| Compound | Space group | Case | Functional | Remark | Surface energy [J/m²] |
|---|---|---|---|---|---|
| Cr2B | I4/mcm | (101) surface, 11.4 Å film | HSE06 hybrid DFT | doubtful: it includes the strain energy of another functional's geometry | 3.73 |
| monoclinic LuO2 | C2/m, monoclinic | (010)-oriented surface, thickness t = 5.3 Å | HSE06 hybrid DFT | - | 1.54 |
| cubic strontium nitride fluoride | Fd-3m, cubic | (001)-oriented surface, thickness t = 13.2 Å | SevenNet-l3i5 (machine-learned potential) | - | 0.41 |
| alpha-strontium monouranate | - | (11-20)-oriented surface, thickness t = 3.9 Å | r2SCAN+D3(BJ)-ATM | - | 0.84 |
| tetragonal Ni5Fe4 | I4/mmm, tetragonal | (100)-oriented surface, thickness t = 3.8 Å | HSE06 hybrid DFT | doubtful: it includes the strain energy of another functional's geometry | 2.11 |
| tetragonal RhCs4O4 | I4/m, tetragonal | (100)-oriented surface, thickness t = 4.3 Å | r2SCAN+D3(BJ) | not the ground state | 0.43 |
| AgCd | Pm-3m | (110) surface, 14.1 Å film | r2SCAN+rVV10 | doubtful: it includes the strain energy of another functional's geometry | 1.03 |
| monoclinic ZnCd2Te3 | Cc, monoclinic | (010)-oriented surface, thickness t = 13.5 Å | GGA-PBEsol | - | 0.29 |
| cubic ScNaCs2H6 | Fm-3m, cubic | (110)-oriented surface, thickness t = 6.3 Å | GGA-PBEsol | - | 0.31 |
| tetragonal NbVO4 | I41/a, tetragonal | (001)-oriented surface, thickness t = 5.1 Å | PET-OMat-S (machine-learned potential) | doubtful: the cells may differ in a second way, such as a distortion that only some of them made, so their differences needn't come from the stated change | 0.55 |
| Ti3Ir2Zn3 | P-62m | (10-10) surface, 18.1 Å film | r2SCAN+SOC | doubtful: it includes the strain energy of another functional's geometry | 2.35 |
| tetragonal silver tetraiodocadmate | I-42m, tetragonal | (101)-oriented surface, thickness t = 17.0 Å | PET-MAD-S 1.6 (machine-learned potential) | - | 0.11 |
| orthorhombic InZrSb2 | Amm2, orthorhombic | (010)-oriented surface, thickness t = 4.0 Å | GGA-PBEsol | - | 0.89 |
| ScZrIrAg | F-43m | (110) surface, 7.0 Å film | SG4 | doubtful: it includes the strain energy of another functional's geometry | 1.51 |
| Ta5Mo4 | I4/mmm | (100) surface, 4.8 Å film | EAM (force field) | - | 2.39 |
| tetragonal ScTe4 | P4/mcc, tetragonal | (100)-oriented surface, thickness t = 12.6 Å | PET-MAD-S 1.6 (machine-learned potential) | - | 0.17 |
| orthorhombic RhMg2Ca | Pnma, orthorhombic | (010)-oriented surface, thickness t = 7.8 Å | GGA-PBEsol | - | 0.91 |
| trigonal Pd2PtFe9 | P-3m1, trigonal | (0001)-oriented surface, thickness t = 12.7 Å | EAM (force field) | - | 1.43 |
| Zr3Au2In | P4/mmm | (110) surface, 8.7 Å film | r2SCAN+SOC | doubtful: it includes the strain energy of another functional's geometry | 1.43 |
| monoclinic Ga4Ba3Si2 | C2/m, monoclinic | (110)-oriented surface, thickness t = 12.1 Å | HSE06 hybrid DFT | doubtful: it includes the strain energy of another functional's geometry | 0.83 |
| rhombohedral Cu2Ni3Ru2 | R3m, rhombohedral | (11-20)-oriented surface, thickness t = 3.9 Å | GGA-PBEsol | - | 2.55 |
| tetragonal Sn3CdTe4 | P4/mmm, tetragonal | (110)-oriented surface, thickness t = 6.2 Å | HISS | doubtful: it includes the strain energy of another functional's geometry | 0.12 |
| monoclinic AgCaSr | C2/m, monoclinic | (110)-oriented surface, thickness t = 16.1 Å | DFT-LDA | doubtful: it includes the strain energy of another functional's geometry | 0.86 |
| SnSi3CGe3 | Amm2 | (010) surface, 8.2 Å film | r2SCAN meta-GGA | doubtful: it includes the strain energy of another functional's geometry | 0.41 |
| orthorhombic perovskite barium hafnium sulfide | - | (001)-oriented surface, thickness t = 6.9 Å | PET-OMat-S (machine-learned potential) | doubtful: the cells may differ in a second way, such as a distortion that only some of them made, so their differences needn't come from the stated change | 0.44 |
| hexagonal Ni3Pd3Ge2Si | P-62m, hexagonal | (10-10)-oriented surface, thickness t = 21.5 Å | r2SCAN+rVV10 | doubtful: it includes the strain energy of another functional's geometry | 1.88 |
| rhombohedral CrAgTe2 | R-3m, rhombohedral | (11-20)-oriented surface, thickness t = 3.9 Å | r2SCAN+rVV10 | - | 0.48 |
| hexagonal AlNiTh | P-62m, hexagonal | (10-10)-oriented surface, thickness t = 12.0 Å | HSE06 hybrid DFT | doubtful: it includes the strain energy of another functional's geometry | 1.60 |
| hexagonal barium iridium trioxide | P63mc, hexagonal | (11-20)-oriented surface, thickness t = 11.4 Å | r2SCAN meta-GGA | - | 0.71 |
| tetragonal CrCs4Te4 | I-42m, tetragonal | (110)-oriented surface, thickness t = 21.2 Å | GGA-PBEsol | - | 0.21 |
| tetragonal VTlCs2Se4 | I-42m, tetragonal | (100)-oriented surface, thickness t = 12.7 Å | r2SCAN+SOC | doubtful: it includes the strain energy of another functional's geometry | 0.18 |
| rhombohedral Cu2NiPd | R-3m, rhombohedral | (10-10)-oriented surface, thickness t = 5.2 Å | GGA-PBEsol | - | 2.01 |